Q: What does r2SCAN+rVV10 with HSE06 band edges give for the orthorhombic Sr2Ta2O7(010)/rhombohedral NaTlO2(10-14) heterojunction?
A: The valence band offset ΔEv (positive if lower in NaTlO2) is -0.97 eV and the conduction band offset ΔEc (positive if lower in NaTlO2) is 1.56 eV.

Q: What does r2SCAN+rVV10 with HSE06 band edges give for PbWO4(001) with a CuZn(110) overlayer?
A: The electron injection barrier is 1.24 eV.

Q: What does r2SCAN with hybrid band edges give for a-Ta0.8Ti0.2O2.4 on top of GaN (remark: a learned potential made the glass; this method failed a lab check: barrier for electrons)?
A: The conduction band offset ΔEc (positive if lower in GaN) is 1.065 eV.

Q: What does r2SCAN+rVV10 give for MoB(110) with a Pd(111) overlayer?
A: The work of interfacial separation per unit area is 4.01 J/m2, the min(W_sep, 2γ_metal) is 3.78 J/m2, the contact angle is 0 degrees and the interface distance d_int is 1.55 Å.

Q: What does r2SCAN+rVV10 give for tetragonal SmSF(001)/hexagonal Si3N4(10-10)?
A: The interface separation energy is 1.37 J/m2, the smallest cross-interface atomic separation is 2.19 Å and the interface dipole (ID) is 0.28 eV.

Q: What does r2SCAN+rVV10 give for CuAu-I-type MnPt(001)/hexagonal WSe2(0001)?
A: The smallest cross-interface atomic separation is 2.56 Å and the interface dipole (ID) is 0.82 eV.

Q: What does r2SCAN+rVV10 give for tetragonal CuAlS2(101)/hexagonal Si3N4(10-10)?
A: The interface separation energy is 1.46 J/m2, the smallest cross-interface atomic separation is 1.72 Å and the interface dipole (ID) is -0.06 eV.

Q: What does r2SCAN+rVV10 give for tetragonal GeO2(110)/orthorhombic Rh2S3(100)?
A: The interface separation energy is 0.90 J/m2, the smallest cross-interface atomic separation is 1.65 Å and the interface dipole (ID) is 0.80 eV.

Task: estimate the DFT-r2SCAN result for the SrVO3/6H-SiC(0001) contact.
Answer: energy per unit interface area -2.34 J/m2

Task: estimate the DFT-r2SCAN result for PdSi on GaSb(001).
Answer: energy per unit interface area 0.53 J/m2

Task: estimate the r2SCAN+rVV10 with HSE06 band edges result for layered boron nitride-type BN(0001) with a TiN(001) overlayer.
Answer: electron injection barrier 1.49 eV

Task: estimate the r2SCAN+rVV10 with HSE06 band edges result for the hexagonal GaS(0001)/tetragonal Ca2ZnN2(001) heterojunction.
Answer: valence band offset ΔEv (positive if lower in Ca2ZnN2) -1.59 eV and conduction band offset ΔEc (positive if lower in Ca2ZnN2) -0.91 eV

Task: estimate the r2SCAN+rVV10 with HSE06 band edges result for I-42d CuBSe2(101) on Cmce P(010).
Answer: valence band offset ΔEv (positive if lower in P) -0.20 eV and conduction band offset ΔEc (positive if lower in P) 1.75 eV

Q: What does HSE06 + spin-orbit coupling give for the AlAs1−xSbx (x = 0.9375)/AlxGa1−xSb (x = 0.875) heterojunction, (110) orientation, at the in-plane lattice constant of GaSb?
A: The conduction band offset ΔEc (positive if lower in AlAs0.0625Sb0.9375) is 0.005 eV, the valence band offset ΔEv (positive if lower in Al0.875Ga0.125Sb) is -0.110 eV, the theoretical energy gap of AlAs0.0625Sb0.9375 is 1.481 eV and the theoretical energy gap of Al0.875Ga0.125Sb is 1.376 eV.

Q: What does r2SCAN+rVV10 with HSE06 band edges give for the orthorhombic Ca3GeO(001)/cubic antiperovskite Ca3PN(110) heterojunction?
A: The valence band offset ΔEv (positive if lower in Ca3PN) is 0.98 eV and the conduction band offset ΔEc (positive if lower in Ca3PN) is -0.03 eV.

Task: estimate the r2SCAN with HSE06 band edges result for Zr on c-BN(110) (remark: this method failed its lab check).
Answer: electron injection barrier 4.00 eV and hole injection barrier 1.78 eV

Task: estimate the r2SCAN+rVV10 result for TiAl3-type NbGa3(001)/B1 CdO(100) (remark: this method failed a lab check: work of separation).
Answer: interface separation energy 1.33 J/m2

Task: estimate the r2SCAN+rVV10 result for I4/mmm WSi2(001) on Pm-3n W(100).
Answer: interface separation energy 5.18 J/m2, smallest cross-interface atomic separation 2.42 Å and contact potential difference (CPD) -0.50 eV

Task: estimate the r2SCAN with HSE06 band edges result for the HfSn/4H-SiC(0001) contact (remark: this method failed its lab check).
Answer: electron injection barrier 0.96 eV and hole injection barrier 2.18 eV

Task: estimate the r2SCAN with HSE06 band edges result for Rh2Sb on GaN(0001) (remark: this method failed its lab check).
Answer: electron injection barrier 0.88 eV and hole injection barrier 2.27 eV

Q: What does DFT-r2SCAN give for the TiSi2/CdSe(10-10) contact?
A: The energy per unit interface area is 0.85 J/m2.

Task: estimate the r2SCAN+rVV10 result for defect chalcopyrite ZnAl2Te4(100)/tetragonal AlGaAs2(100) [zincblende (110)].
Answer: interface separation energy 0.29 J/m2, smallest cross-interface atomic separation 2.54 Å and interface dipole (ID) 0.01 eV

Task: estimate the r2SCAN+rVV10 with HSE06 band edges result for Ti-terminated PbTiO3(100) with an Os(0001) overlayer.
Answer: electron injection barrier 0.62 eV

Q: What does DFT-r2SCAN give for a-Ga0.6Al0.4O1.5 on top of InP (remark: a learned potential made the glass; this method failed its lab check)?
A: The mass density of the insulator is 4.226 g/cc and the relative permittivity of the insulating film at optical frequencies is 3.096.